Computed values

## YCu2Zn3 (space group P6/mmm)
PBEsol results
intrinsic resistivity at 300 K: 14.4 uOhm cm